DFT results

Formula, Space group, System, Method, Remark, Result, expt.
Bi2RuVO6, P4/mmm, -, PBEsol+U+D3(BJ), doubtful, total magnetic moment per atom 0.07 μ_B/atom, -
Co3GeSnS2, #166, -1% (0001) biaxial strain, PBEsol, -, cell length a 5.064 angstrom; unit-cell parameter c 13.07 angstrom; density 7.420 g/cm³; nearest-neighbor distance averaged over all atoms 2.267 angstrom; shortest center-to-vertex distance in the Co coordination polyhedron 2.143 angstrom; longest Co–neighbour distance in the first coordination sphere 2.143 angstrom, -
TaNbMo, P3m1, -, optB88-vdW, -, "near-Fermi-level density of states (DOS, window half-width ≈ 0.2 eV) 0.924 states/eV per atom; average band velocity magnitude at E_F 4.951 10⁵ m/s", -
cubic perovskite NbSrO3, #221, in the BaNbO3 lattice, SevenNet-l3i5 (machine-learned potential), -, G_Hill 63.09 GPa; E_VRH 165.6 GPa; elastic stiffness c11 279.8 GPa; elastic stiffness c12 80.55 GPa; elastic stiffness c44 46.07 GPa; Poisson's ratio from the Hill-averaged bulk and shear moduli 0.312, -
villiaumite (NaF), -, -, LDA, -, bulk elastic modulus 62 GPa, "bulk modulus 48.2 GPa (300 K, adiabatic)"
MoV3O8, C2/m, -1.5% biaxial strain in the (001) plane, SevenNet-l3i5 (machine-learned potential), -, elastic strain energy 3.084 meV per atom; avg. in-plane stress (+ = tension) -3.002 GPa, -
ordered Sn1.5Ge1.5N4, #146, -, PBE+D3, -, mean atomic volume 13.4 Å^3/atom, -
AlBN2, #160, uniaxial [0001] strain of +1%, SCAN, doubtful, m_h* (harmonic average over directions) 0.677 m_0, -
ordered MgSe0.25Te0.75, #156, +1% (0001) biaxial strain, SevenNet-l3i5 (machine-learned potential), -, elastic strain energy 1.230 meV per atom; avg. in-plane stress (+ = tension) 0.597 GPa, -
PbTe, #194, -3% (0001) biaxial strain, PBE, -, lowest optical-branch frequency at the BZ center (negative for an imaginary mode) -28.84 cm⁻¹, -
Ta3Co8Al, R3m, -, TPSS, -, "near-Fermi-level density of states (DOS, window half-width ≈ 0.4 eV) 1.295 states/eV per atom; electron spin polarization in an energy window around E_F -26.13 %; largest single-site spin moment (m_max) 0.544 μB", -
SnMg2SiO6, #146, "[0001] axis strained by +3%, remaining dimensions unchanged", PBEsol, -, effective mass of electrons 0.36 m_0, -
ordered Si0.5Ge0.5, #8, -, PBE, -, lowest optical-branch frequency at the BZ center (negative for an imaginary mode) 88.70 cm⁻¹, -
AlGaZnO4, #74, -1.2% (001) biaxial strain, PBEsol, -, effective mass of electrons 0.29 m_0, -
MoTiN, #119, +1.6% (001) biaxial strain, PBE, -, "near-Fermi-level density of states (DOS, window half-width ≈ 0.2 eV) 0.607 states/eV per atom; elastic strain energy 7.792 meV per atom; avg. in-plane stress (+ = tension) 6.221 GPa", -
Al3PAs2, Imm2, -, PBE+D3, doubtful, effective mass of electrons 0.32 m_0, -